First-principles data

[r²SCAN+U] Sr₃Mn₂VO₉ (P2/c, monoclinic): electron DOS effective mass = 1.7 mₑ, effective density of states in the conduction band at 300 K = 5.4e+19 cm^-3, energy difference from the first conduction band to the next with the same spin = 0.23 eV, effective mass of a hole (m*h) = 1.5 mₑ, DOS effective mass m*_DOS (holes) = 2.2 mₑ, valence band effective density of states Nv at 300 K = 8.2e+19 cm^-3
[DFT-r2SCAN] Sc₂CrMn₃ (P6₃/mmc, hexagonal): nearest-neighbour Mn–Mn distance = 2.59 Å, minimum chromium–manganese bond distance d_min = 2.65 Å, minimum scandium–manganese bond distance d_min = 3.06 Å
[DFT-HSE06] Ni₂Co₃O₈ (P1̄, triclinic): computed minimum direct band gap = 0.42 eV
[DFT-r2SCAN] Ti₃Cr₂Si₃ (P6₃/mcm, hexagonal) (remark: With all its spins parallel, the crystal lies 21 meV per spin above this order in r2SCAN, which is far less than in the model. So its spins don't follow the model, and none of these values can be relied on): site-averaged Cr spin moment (incl. induced contributions) = 0.90 Bohr magnetons
[r²SCAN+rVV10] Cs₃Ag₂PuCl₉ (P3̄m1, trigonal): abs(m_spin) on Pu (SOC) = 3.94 Bohr magnetons
[r²SCAN shifted to the HSE06 gap+SOC] potassium lead tribromide (Cmcm, orthorhombic): lowest photon energy with direct absorption coefficient α_dir ≥ 1 μm⁻¹ = 2.97 eV, computed blueshift of the absorption onset from the bandgap = 0.14 eV, lowest photon energy with direct absorption coefficient α_dir ≥ 10 μm⁻¹ = 3.37 eV, optical absorption coefficient for vertical transitions at a wavelength of 589 nm = 0.00 per μm, theoretical maximum power conversion efficiency of a 0.5 μm thick solar cell from direct absorption = 4.8 %
[r²SCAN+rVV10 shifted to the HSE06 gap] β-aluminum telluride: computed blueshift of the absorption onset from the bandgap = 0.33 eV, lowest photon energy with direct absorption coefficient α_dir ≥ 10 μm⁻¹ = 3.04 eV, optical absorption coefficient for vertical transitions at a wavelength of 589 nm = 0.00 per μm, theoretical maximum power conversion efficiency of a 0.5 μm thick solar cell from direct absorption = 7.3 %
[r²SCAN+rVV10] BaTaSbS6 (P312): minimum tantalum–sulfur bond distance d_min = 2.44 Å, minimum antimony–sulfur bond distance d_min = 2.51 Å, minimum barium–sulfur bond distance d_min = 3.16 Å
[DFT-r2SCAN] La₃Ga₂AlO₉ (P3̄m1, trigonal): conduction-band effective mass = 0.63 mₑ
[r²SCAN+U] AgCuFeO₄ (C2/m, monoclinic): V/N = 11.7 Å³/atom
[DFT-r2SCAN] Mg₃Pd (Pnma, orthorhombic): worst-axis ρ0λ = 15.3 ×10⁻¹⁶ Ω m²
[DFT-r2SCAN] V₂Ga₃Al₄ (C2/m, monoclinic): ħω_p = 2.38 eV, rms electron group velocity at EF = 3.03 ×10⁵ m/s, interconnect figure of merit ρλ = 28.2 ×10⁻¹⁶ Ω m², plasma frequency along the direction where it is lowest = 2.13 eV, max. plasma freq. = 2.78 eV, resistivity × MFP along the best axis = 21.4 ×10⁻¹⁶ Ω m²
[r²SCAN shifted to the HSE06 gap] sodium aluminium diphosphate (P2₁/c, monoclinic): long-wavelength index of refraction = 1.59, electronic dielectric constant = 2.53, index of refraction n for 589 nm light = 1.60, birefringence in the long-wavelength limit = 0.015, optical birefringence at 589 nm = 0.015, Vd = 91
[r²SCAN+U shifted to the HSE06 gap] La₄Co₃RuO₁₂ (P1̄, triclinic): computed blueshift of the absorption onset from the bandgap = 0.09 eV, lowest photon energy with direct absorption coefficient α_dir ≥ 10 μm⁻¹ = 2.01 eV, optical absorption coefficient for vertical transitions at a wavelength of 589 nm = 13 per μm, theoretical maximum power conversion efficiency of a 0.5 μm thick solar cell from direct absorption = 25.4 %
[DFT-r2SCAN] Na₂Lu(CO₃)₂F (C2/c, monoclinic): effective hole mass parallel to b = 24 mₑ
[DFT-r2SCAN] Sc4Ir2Cu (R-3m): ħω_p = 4.11 eV, rms electron group velocity at EF = 4.44 ×10⁵ m/s, interconnect figure of merit ρλ = 13.4 ×10⁻¹⁶ Ω m², plasma frequency along the direction where it is lowest = 3.92 eV, max. plasma freq. = 4.20 eV, resistivity × MFP along the best axis = 12.8 ×10⁻¹⁶ Ω m²
[DFT-r2SCAN] YSc₂GaC (P4/mmm, tetragonal): V/N = 19.5 Å³/atom
[DFT-r2SCAN] LaMgPd₂ (Pmmn, orthorhombic): worst-axis ρ0λ = 72.9 ×10⁻¹⁶ Ω m²
[r²SCAN+rVV10] La7SiBi2N2 (I4/mmm): reflectivity at 450 nm = 36 %, reflectivity at 550 nm = 37 %, reflectivity at 633 nm = 36 %, reflectivity at 650 nm = 36 %
[DFT-r2SCAN] ordered Na₁.₅Li₀.₅PuO₃ (C2/m, monoclinic): conduction-band effective mass = 9.80 mₑ
[r²SCAN+rVV10] NiSeS (P3m1, trigonal): number of electrons in occupied 3d states per Ni atom = 8.5, nickel 3d band centre (filled states only, Fermi level at zero) = -3.05 eV, number of electrons in occupied 4p states per Se atom = 4.2, selenium 4p band centre (filled states only, Fermi level at zero) = -3.94 eV, number of electrons in occupied 3p states per S atom = 4.5, sulfur 3p band centre (filled states only, Fermi level at zero) = -3.96 eV
[r²SCAN+rVV10] Ag₃(AsF₆)F₂ (C222, orthorhombic): principal component of the electric field gradient at the arsenic site = -3.54 ×10²¹ V/m², η of the EFG at As = 0.22, magnitude of e²qQ/h at the As site = 26.6 MHz, highest As NQR frequency = 13.4 MHz
[r²SCAN+rVV10 shifted to the HSE06 gap] IrO(Se₂O₅)(SeO₃) (Cc, monoclinic): principal refractive index at 589 nm (axis inclined 12° to c) = 1.91, refractive index along the b axis at 589 nm = 2.16, refractive index at 589 nm in a direction 38° from the a axis = 2.92
[DFT-r2SCAN] Sc₁₂TiIn₃ (P4/mmm, tetragonal): V/N = 23.1 Å³/atom